pristine anatase TiO2(101), etch step *OH + *OH → *O + H2O(g) (H2O forming from OH and a neighbouring OH; once the site has reacted with 2 HF), surface unit cell of 1.16 nm²
functional: r2SCAN+rVV10
O-H distance at the transition state (a bond that the reaction forms): 1.21 Å
O-H distance at the transition state (a bond that the reaction breaks): 1.27 Å
O-Ti distance at the transition state (a bond that the reaction breaks, shorter of two): 2.17 Å
O-Ti distance at the transition state (a bond that the reaction breaks, longer of two): 2.24 Å
lower bound on the transition state's imaginary frequency: 928 cm-1

bare (110) face of molybdenum, reaction PhCOOH → C7H5O2* + H* (by O-H scission; PhCOOH = benzoic acid), 1.12 nm² surface unit cell
functional: r2SCAN+rVV10
O-H distance at the transition state (a bond that the reaction breaks): 1.26 Å
lower bound on the transition state's imaginary frequency: 1451 cm-1
zero-point correction to the transition-state energy (relative to the separated reactants): -0.32 eV

bare (111) face of copper, reaction phenol → OPh* + H* (by O-H scission), 0.88 nm² surface unit cell
functional: r2SCAN+rVV10
O-H distance at the transition state (a bond that the reaction breaks): 1.42 Å
lower bound on the transition state's imaginary frequency: 1250 cm-1
zero-point correction to the transition-state energy (relative to the separated reactants): -0.25 eV

OH-terminated α-cristobalite SiO2(101) with 4.9 OH nm⁻² as single silanols, reaction O-GaMe2* + O → O-GaMe(CH2)* + OH (hydrogen abstraction by a radical; following O-H* + GaMe3 → O-GaMe2* + CH4; the grafted Ga is bonded to one O and one OH of the surface), 1.63 nm² surface cell
functional: r2SCAN+rVV10
O-H distance at the transition state (a bond that the reaction forms): 1.32 Å
C-H distance at the transition state (a bond that the reaction breaks): 1.23 Å
lower bound on the transition state's imaginary frequency: 505 cm-1

bare (110) face of tungsten, reaction phenol → OPh* + H* (by O-H scission), 1.13 nm² surface unit cell
functional: r2SCAN+rVV10
O-H distance at the transition state (a bond that the reaction breaks): 1.22 Å
lower bound on the transition state's imaginary frequency: 1280 cm-1
zero-point correction to the transition-state energy (relative to the separated reactants): -0.26 eV

bare TiSi2 (C54) (001), reaction BuPO3H2 → O2P(OH)Bu* + H* (by O-H scission; BuPO3H2 = butylphosphonic acid), 1.57 nm² surface unit cell
functional: r2SCAN+rVV10
remark: the slab has a lower form
O-H distance at the transition state (a bond that the reaction breaks): 1.29 Å
lower bound on the transition state's imaginary frequency: 1137 cm-1
zero-point correction to the transition-state energy (relative to the separated reactants): -0.15 eV